Q: What does PBEsol give for Al3As2Sb (#156)?
A: The lowest optical phonon frequency at Γ (imaginary shown as negative) is 50.33 1/cm.

Q: What does PBE give for Ag6AlSb (#25) (+2% strain along [010], no Poisson relaxation)?
A: The mean density of states in a window of roughly ±0.2 eV centred on EF is 0.287 states/eV per atom, the E_strained − E_unstrained is 1.984 meV/atom and the σ_uniaxial (tensile > 0) is 1.635 GPa.

Q: What does PBEsol give for BCTiW (#160) (in the TiWCN lattice)?
A: The mean density of states in a window of roughly ±0.2 eV centred on EF is 0.348 states/eV per atom and the Fermi velocity averaged over the Fermi surface is 4.736 10⁵ m/s.

Task: estimate the r2SCAN result for a two-dimensional crystal of HfI2Te2.
Answer: ionisation energy 5.51 eV